TiBr4 adsorbed on a full inhibitor layer of butanethiol (bound by BuSH → C4H9S* + ½ H2; 5.7 per nm²) on clean (0001) surface of ruthenium (1.57 nm² cell) was studied in optB88-vdW//r2SCAN+rVV10 (remark: not checked against measurements), where its molecular adsorption energy (negative if bound) equals -0.85 eV.
The reaction O-H* + MoO2Cl2 → O-MoO2Cl* + HCl at a full inhibitor layer of aniline (bound by aniline + NH2* → C6H6N* + NH3; 3.8 per nm²), less one molecule per cell, on monoclinic HfO₂(001) after amination to coverages of 3.8 nm⁻² bridging NH₂ and 3.8 nm⁻² bridging OH (1.06 nm² cell) was studied in ωB97M-V//r2SCAN+rVV10 (remark: not checked against measurements; from a constrained structure, not a true saddle; the slab has a lower form; the true top may be higher), where its apparent barrier (transition state vs. separated reactants) equals -0.25 eV and its activation energy Ea referenced to the adsorbed state equals 1.49 eV.
The reaction ZrCp(NMe2)3 → C11H22N3Zr* + H* (by C-H scission; ZrCp(NMe2)3 = (cyclopentadienyl)tris(dimethylamido)zirconium) at a full inhibitor layer of (dimethylamino)trimethylsilane (bound by SiMe3(NMe2) → SiC5H14N* + ½ H2; 2.0 per nm²), less one molecule per cell, on clean (110) surface of tungsten (1.48 nm² cell, gas at 10 Pa) was studied in transition-state theory on rev-vdW-DF2//r2SCAN+rVV10 (remark: not checked against measurements; an unconfirmed saddle; assumes that the H is carried off; with estimated vibrations), where its log10 of the net rate per site in s⁻¹ at 150 °C, ignoring competing reactions equals 4.2, its log10 of the net rate per site in s⁻¹ at 250 °C, ignoring competing reactions equals 4.1 and its log10 of the net rate per site in s⁻¹ at 350 °C, ignoring competing reactions equals 4.0.
Within r2SCAN+rVV10, the reaction F* + HfCp(NMe2)3 → NMe2* + Hf(C5H5)F(NMe2)2 (HfCp(NMe2)3 = (cyclopentadienyl)tris(dimethylamido)hafnium) on TiN(111) capped with a complete F layer in place of the next N layer (0.93 nm² cell) (remark: not checked against measurements) is found to have a reaction energy to the adsorbed products, relative to the separated reactants of -0.27 eV, a reaction energy to the fully separated products, referenced to the separated reactants of 0.46 eV and a gaseous product desorption energy of 0.73 eV.
Within optB88-vdW//r2SCAN+rVV10, the reaction O-H* + MoO2Cl2 → O-MoO2Cl* + HCl at a full inhibitor layer of octylphosphonic acid (bound by OctPO3H2 + OH* → PC8H18O3* + H2O; 4.1 per nm²), less one molecule per cell, on OH-terminated amorphous SiO₂ (4.1 OH nm⁻²) (1.45 nm² cell) (remark: not checked against measurements; one patch of a glass that a learned potential made; the reference layer relaxed to a lower form; the slab has a lower form; the top may be a constrained point on the way into the layer) is found to have an apparent barrier (transition state vs. separated reactants) of -0.26 eV.
The reaction Ru(C5H5)* + H2 → RuH* + CpH on a-Al₂O₃ with 7.2 OH nm⁻², bearing O-Ru(C₅H₅)* from O-H* + RuCp2 → O-Ru(C₅H₅)* + CpH (1.11 nm² cell) was studied in rev-vdW-DF2//r2SCAN+rVV10 (remark: not checked against measurements; a bond of the adsorbed molecule is much longer than in the gas; a lower path may exist; one patch of a glass that a learned potential made; the slab has a lower form), where its activation energy Ea referenced to the adsorbed state equals 1.24 eV.
Within r2SCAN+rVV10, the reaction MoO2(acac)2 → C10H13MoO6* + H* (by C-H scission, on the surface's metal atoms; MoO2(acac)2 = bis(acetylacetonato)dioxomolybdenum) on bare cubic TaN(100), distorted (1.54 nm² cell) (remark: this method missed its lab check on barriers; a structure isn't fully relaxed; crowded by its periodic images; its electronic state is in doubt; other bonds change too; the ideal slab's distortion is peculiar to this cell) is found to have an apparent barrier (transition state vs. separated reactants) of -7.63 eV.
Within rev-vdW-DF2//r2SCAN+rVV10, the reaction C4H7O* → C3H7* + CO* at a full inhibitor layer of butanal (bound by butanal → C4H7O* + ½ H2; 5.4 per nm²) on clean (111) surface of platinum (1.67 nm² cell) (remark: r2SCAN+rVV10 missed its lab check on layers' densities and losses; the reference surface relaxed to a lower form) is found to have a kinetic barrier of 1.69 eV.
The reaction Ru(tmm)(CO)3 → C7H5O3Ru* + H* (by C-H scission; Ru(tmm)(CO)3 = tricarbonyl(trimethylenemethane)ruthenium) on bare Cu(100) (1.01 nm² cell) was studied in RPBE//r2SCAN+rVV10 (remark: r2SCAN+rVV10 missed its lab check on barriers), where its apparent barrier (transition state vs. separated reactants) equals 2.41 eV.